[HSE06] Aurivillius-phase strontium bismuth tantalate (Cmc21), barium replacing tantalum: distance between Ba and its nearest neighbor O in the +1 charge state = 2.45 Å, off-centre displacement of the Ba atom at charge +1 = 1.15 Å, distance between Ba and its nearest neighbor O in the -1 charge state = 2.40 Å, off-centre displacement of the Ba atom at charge -1 = 1.04 Å, distance between Ba and its nearest neighbor O in the -3 charge state = 2.39 Å, off-centre displacement of the Ba atom at charge -3 = 0.62 Å
[r2SCAN on r2SCAN+rVV10 geometries] hydroxylated wurtzite ZnO(0001) with a bridging OH density of 5.6 × 10¹⁴ cm⁻², Cl atom (bonded to 2 Zn of the surface) of reacted Cl2 (split into Cl (on Zn) and Cl (on O and Zn)), surface concentration Γ = 0.92 nm⁻² (remark: the slab has an unscreened polarization field; other products may be lower): Bader effective charge of chlorine in the ground state = -0.68 e, Bader charge on Cl in the core-hole state, including the charge of the hole = 0.01 e, Bader electrons gained by the adsorbate upon core-hole creation (overestimates the charge transfer) = 0.32